When the reaction Ni(Me-amd)* → Ni* + Me-amd* on Si-terminated NiSi2(111) (Me-amd: N,N'-dimethylacetamidinate) is calculated with rev-vdW-DF2 (remark: a much lower path may exist), the Ni-N bond length in the transition state (breaking bond) is 2.53 Å, the ν‡ (magnitude of the imaginary frequency, fixed slab) is 36 cm^-1, the transition-state net Bader charge of the adsorbate is -0.85 e and the ΔE_ZPE‡ for the forward reaction is -0.05 eV.